Computed values

Within ωB97M-V//ωB97X-D3(BJ), gaseous GeMeI (name: iodo(methyl)germanium) is found to have a 2S+1 (ground state) of 1.
Within HSE06 ΔSCF, an O atom (bonded to 3 Zr at 2.12 to 2.35 Å and 1 Hf at 2.19 Å; 4.0 Å into the amorphous Hf0.5Zr0.5O2 from the SiO2/Hf0.5Zr0.5O2 interface nearest the channel's upper face) in a stack of Hf0.5Zr0.5O2/SiO2/(001) Si heterostructure (remark: atoms' shifts narrowly missed their lab check; one small model of the interface; includes this model's interface dipole) is found to have an O 1s binding energy minus its mean inside the amorphous SiO2 on the top side of the channel of -1.51 eV.
Within HSE06-D3//r²SCAN+rVV10, SiH4 on AlN(10-10) capped by one F per surface Al and one H per surface N (not dissociated, surface concentration 1.08E14 cm-2) (remark: not checked against measurements) is found to have an adsorbate binding energy Eb (more negative = stronger binding) of -0.35 eV.
The etch step (*Ge)(*Si)(*SiF)SiF + HF(g) → (*Ge)(*SiF)SiF2 + *SiH (HF breaking the Si-Si back bond; Ge in place of one of the site's Si neighbours) on Si(100)-(2×1), with one F on each dimer atom (1.18 nm² cell) was studied in transition-state theory on r²SCAN+rVV10 (remark: this method missed its lab check on barriers), where its log base 10 of the number of barrier crossings per second per open site from the gas at 25 °C and 1 Torr equals -15.0, its log base 10 of the number of barrier crossings per second per open site from the gas at 250 °C and 1 Torr equals -7.3, its log base 10 of the number of barrier crossings per second per open site from the gas at 600 °C and 1 Torr equals -3.1, its common logarithm of the rate coefficient in s⁻¹ for crossing the barrier from the adsorbed state at 25 °C equals -12.4, its common logarithm of the rate coefficient in s⁻¹ for crossing the barrier from the adsorbed state at 250 °C equals -1.9 and its common logarithm of the rate coefficient in s⁻¹ for crossing the barrier from the adsorbed state at 600 °C equals 3.7.
An O atom (bonded to 2 In and 1 Ga; 3.64 Å from the defect) at interstitial H (charge -1; as H on metal; nearest metals In at 1.7 Å, Zn at 2.8 Å, In at 3.1 Å, Ga at 3.2 Å and Ga at 3.2 Å) in In-Ga-Zn oxide (amorphous, 3:2:1 metal atomic ratio) was studied in LAK on r²SCAN geometries (remark: such values missed their lab check; a learned potential made the glass; usually not the lowest form at this charge), where its C_Q (e²qQ/h) of ¹⁷O equals 5.23 MHz.
Within rev-vdW-DF2, P in place of one Si atom 5.4 Å below the Si-terminated C49-TiSi2(021) surface (axes a < c < b) (remark: the real surface would probably be partly covered by its own adatoms) is found to have a P z-coordinate relative to the top atoms of the clean slab (positive towards vacuum) of -5.39 Å, a P displacement from the ideal lattice site of 0.12 Å, a P–Si nearest-neighbour distance of 2.37 Å, a P–Ti nearest-neighbour distance of 2.55 Å, a partial charge on P from Bader analysis of -1.32 e and a largest host-lattice atomic displacement u_max of 0.13 Å.
In replacing Cd at the I2 fault, (0001) plane, in CdS in P63mc, No. 186 (in the q = +1 charge state) was studied in PBEsol on r²SCAN geometries (remark: not checked against measurements), where its dopant segregation energy at the site closest to the fault plane, taken from the side of the polar fault with the lower dopant energy, negative values meaning segregation is favored equals 0.043 eV and its dopant segregation energy at the most favorable site near the fault, taken from the side of the polar fault with the lower dopant energy, negative values meaning segregation is favored equals 0.010 eV.
an O vacancy with added F near the interface of amorphous HfO2 on amorphous In2O3 (0.6 Å into the amorphous In2O3 from interface 1) was studied in r2SCAN meta-GGA (remark: one site in one model; not checked against measurements), where its energy released on binding a free F atom, with the defect in charge state +1 both before and after equals 5.61 eV.